| Compound | Symmetry | Method | Density [g/cm3] | Decomposition energy (negative if stable) [meV atom⁻¹] | Energy of cohesion [eV per atom] |
|---|---|---|---|---|---|
| TlCu3O2 | R-3m | r2SCAN+rVV10 | 7.21 | 61 | 3.92 |